Simulation summary

According to rev-vdW-DF2, a sheet of GeBiSbSe4 (R3m) (1 layer) (remark: doubtful) has a CBM depth below vacuum of 5.86 eV.

According to LDA, an atomically thin sheet of monoclinic W2Se3S (Cm) (1L) (remark: doubtful) has a CBM depth below vacuum of 4.06 eV.

At the PBE level, the (11-20) rhombohedral Pb2SeTe surface (R-3m) (thickness t = 4.5 Å) shows a CBM depth below vacuum of 3.46 eV.

According to r2SCAN, the (11-20) surface of wurtzite MgTe (P63mc) (11.4 Å film) has a CBM depth below vacuum of 2.86 eV.